Computed values

| crystal | case | functional | remark | result |
|---|---|---|---|---|
| α-cristobalite SiO2(101) with 4.9 single silanols per nm² | surface O atom (bonded to Si, and to Si of the adsorbate; 0.3 Å below the adsorbate-free surface's top heavy atom) beside the adsorbed product of the step O-Si(nPr)Cl2* + H → O-SiCl2* + C3H8 (earlier: Si(nPr)Cl3 binds at O-H and loses Cl as HCl), coverage 0.61 per nm² | PBEsol ΔSCF on r2SCAN+rVV10 geometries | its lab check passed, but had no case like this; the product may have lower forms | O 1s binding energy (referenced to the vacuum level of the adsorbate-free surface, calibrated to one measured line) 538.25 eV; O 1s binding energy shift relative to the substrate peak 0.31 eV |
| H interstitial in amorphous InGaZnO4 (cooling rate 3 K/ps) | mean over sites | HSE | a learned potential made the glass; not checked against measurements; only 11 of 32 sites gave a value; in r2SCAN it would probably ionise first at some sites; a larger cell would probably lower r2SCAN's barrier at most sites | smallest single-jump barrier for metal-bonded H to form a hydroxyl group, charge state -1 1.16 eV |